First-principles data

1. amorphous-phase In2O3, O atom (bonded to 4 In at 2.17 to 2.37 Å), undefected host, quenched structure no. 5: r²SCAN with semicore states (remark: such values missed their lab check; a learned potential made the glass) ¹⁷O quadrupole coupling constant (C_Q) -2.82 MHz
2. clean Pd(111) surface, O atom (bonded to Ru) of intact adsorbed RuO4, adsorption density 0.95 nm⁻²: PBEsol ΔSCF on r²SCAN+rVV10 geometries (remark: not checked against measurements; a charge-transfer final state, so the main line may lie higher) BE(O 1s) + Φ(adsorbate-free surface) − BE(O 1s, O bonded to Ru in RuO4 gas) -4.76 eV
3. α-Al2O3, Cl_O–La_Al complex, charge 0, spin 1/2, about C1 symmetry, nucleus: La with 8 O at 2.16 to 2.81 Å and 1 Cl at 2.61 Å, part of the defect and with the most spin: HSE (remark: this charge is never the stable one; the isotropic part lacks core polarization) A_iso(¹³⁹La) 68.2 MHz, anisotropic HF constant b of ¹³⁹La (defined by A∥ = a + 2b) 21.1 MHz
4. nonpolar orthorhombic Pbcn polymorph of HfO2, lattice-matched to the polar phase's (101) plane under +3% biaxial strain, in its own preferred orientation by energy: HSE06 on r²SCAN+rVV10 geometries (remark: not checked against measurements) computed band gap Eg 6.6 eV
5. amorphous In-Ga-Zn oxide (In:Ga:Zn = 5:1:6), O atom (bonded to 2 In and 2 Zn; 3.62 Å from the defect) at an O vacancy (charge +2; the missing O was bonded to 2 In and 2 Zn; nearest metals Zn at 2.1 Å, In at 2.2 Å, In at 2.6 Å, Zn at 2.8 Å and Zn at 3.1 Å): r²SCAN (remark: not checked against measurements; a learned potential made the glass; without the cell's charged background, about 0.2 eV higher per unit of positive charge; with the core hole its sign may differ) O 1s XPS binding energy shift (initial-state approximation) referenced to the mean of all O sites in the defect-free film 0.03 eV, initial-state O 1s core-level shift (CLS) from the same atom's binding energy in the pristine structure 0.20 eV
6. β-ZrF4(100) plus one ZrF4 formula unit, added Zr atom (originally bonded to 6 F) carrying 1 OH (the surface has 1 F fewer), 1.54 nm² surface cell: r²SCAN+rVV10 QTAIM charge of the Zr atom 2.84 e, sum of the Bader charges of the ligands -0.63 e, Δz(Zr), outward positive -0.27 angstrom, shortest surface bond of the Zr atom 2.12 angstrom, CN of Zr to the surface (remaining bonds, excluding ligands) 4
7. sinoite (Si2N2O), F_O–P_Si complex, charge +1, spin 1/2, about C1 symmetry, nucleus: N with 1 P at 1.64 Å and 2 Si at 1.76 to 1.78 Å, 1.64 Å from the atom with the most spin: HSE integrated p spin density inside the atomic PAW sphere 0.092 electrons
8. OsAl (Pm-3m, no. 221), Pt solute, chemical potentials bounded by the elemental phases or spontaneous vacancy formation, competing compounds not considered: optB86b-vdW on r²SCAN geometries (remark: the same calculation in r2SCAN missed its lab check; this route is in doubt) activation energy for Os-vacancy-mediated diffusion at equilibrium under Os-rich conditions, referenced to the most stable site 4.17 eV, equilibrium activation energy Q for diffusion via Al vacancies in the Os-rich limit, measured from its lowest-energy site 8.17 eV, equilibrium activation energy Q for diffusion via Os vacancies in the Al-rich limit, measured from its lowest-energy site 3.44 eV, activation energy for Al-vacancy-mediated diffusion at equilibrium under Al-rich conditions, referenced to the most stable site 10.38 eV
9. one P atom on free-standing monolayer h-BN with a four-atom hole (one N and its three neighbours) whose 6 rim atoms are replaced by O: transition-state theory on HSE06-D3(BJ) on r²SCAN+rVV10 geometries (remark: not checked against measurements; the atom probably desorbs more easily than it passes; assumes that the spin changes freely; rough, by a factor of ten or more; no tunnelling) log10 k (k in s⁻¹) for crossing the sheet's penetration barrier at 25 °C, starting from the landing site -22.6, log10 k (k in s⁻¹) for crossing the sheet's penetration barrier at 400 °C, starting from the landing site -3.9
10. wurtzite BeO, Cl_O–V_O complex, at the global minimum of its migration energy profile: HSE (remark: the pair may not be bound; a rival form or path lies close; not checked against measurements) relaxation volume ΔV_rel of the +3 charge state, Fermi energy at the valence band edge 18.2 Å^3, defect relaxation volume in charge state +3 at EF = E_CBM 42.2 Å^3
11. reconstructed clean β-Si3N4(0001), one impact of a neutral 25 eV Ar atom, incidence along the surface normal, lateral distance 1.78 Å to the N atom 0.8 Å below the top and 0.46 Å to the Si atom 1.9 Å below the top, slab temperature 0 K, at peak projectile force: PBEsol on r²SCAN geometries (remark: not checked against measurements; one trajectory, not a mean) potential energy V (zero for the slab at rest with the projectile far away) 13.58 eV
12. amorphous-phase Ga2O3, Ga atom (bonded to 5 O; 2.92 Å from the defect) at interstitial H (charge -1; as a hydroxyl; nearest metals Ga at 2.5 Å, Ga at 2.6 Å, Ga at 2.9 Å, Ga at 3.2 Å and Ga at 3.2 Å): r²SCAN (remark: such values missed their lab check; a learned potential made the glass; it may ionize in a larger cell; metals trap two of the electrons) ⁷¹Ga quadrupole coupling C_Q (eQV_zz/h) 26.1 MHz, EFG tensor asymmetry 0.41
13. Ge, Al_Ge–H_i complex, at the measured lattice, charge 0, Cs symmetry, local vibrational mode: the highest of 5, an asymmetric Ge-H-Al stretch: GGA-PBEsol (remark: the cell may be too small; rough, as the stretch pulls hard on its neighbours) harmonic wavenumber for a supercell of 64 lattice sites with single-k-point sampling 1816 cm^-1
14. sandwich of non-crystalline SiO2 between molybdenum (110) slabs enriched in oxygen by 1.8 atoms per nm², added F atom (bonded to 2 Mo at 2.14 Å with an angle of 81°; 1.7 Å into the amorphous SiO2 from the electrode's outer plane) at interstitial F (1.7 Å into the amorphous SiO2 from the electrode's outer plane) in a stack: r²SCAN ΔSCF (remark: atoms' shifts narrowly missed their lab check; one small model of the interface; the stack has a lower, rebuilt form; the oxide's binding energies are probably too high) F 1s CEBE (zero at EF, scale calibrated to one measured line) 683.94 eV
15. silanol-terminated SiO2 (α-cristobalite, (101) face) with 4.9 single ≡Si–OH sites per nm², W atom (in F4W; bonded to 4 F, and to 2 O of the surface) of the adsorbed product of the step O-H* + O-WF5* → (O)2WF4* + HF (earlier: WF6 binds at O-H and loses F as HF), adsorption density 0.61 nm⁻²: r²SCAN ΔSCF on r²SCAN+rVV10 geometries (remark: not checked against measurements; the product may have lower forms; less sure for a transition metal in a compound) initial-state term of ΔEB(W 4f7/2) relative to W attached to 6 F in WF6 gas -0.79 eV
16. amorphous Ga-Zn mixed oxide with a molar Ga-to-Zn ratio of 2:1, Ga atom (bonded to 4 O; 3.31 Å from the defect) at an O vacancy holding one H (charge +1; as H on metal; the missing O was bonded to 2 Ga and 2 Zn; nearest metals Ga at 1.7 Å, Ga at 2.2 Å, Zn at 2.5 Å, Zn at 2.5 Å and Zn at 2.9 Å): r²SCAN (remark: such values missed their lab check; a learned potential made the glass) ⁷¹Ga quadrupole coupling C_Q (eQV_zz/h) 14.3 MHz, EFG tensor asymmetry 0.09